{"formula": "Na2MnHfS4", "sg": "No. 10", "xc": "r²SCAN", "energy above hull [meV/atom]": 26, "cohesive energy [eV/atom]": 4.49, "density [g/cm³]": 4.25, "formation energy with spin-orbit coupling [eV/atom]": -1.543}
{"formula": "ZnIrTaO6", "sg": "No. 102", "xc": "r²SCAN", "distance to the next valence band of its spin [eV]": 0.15}
{"formula": "La5AuTe4", "sg": "No. 87", "xc": "r2SCAN+rVV10", "shear modulus [GPa]": 28.1, "Young's modulus [GPa]": 72.8, "Poisson ratio": 0.30, "density [g/cm³]": 7.04, "hydrostatic bulk modulus [GPa]": 59.8, "universal anisotropy index": 2.2}
{"formula": "C20H22F6S2Sb", "sg": "No. 2", "xc": "r2SCAN+rVV10", "quadrupole coupling size (S) [MHz]": 28.6, "highest NQR line (S) [MHz]": 15.2}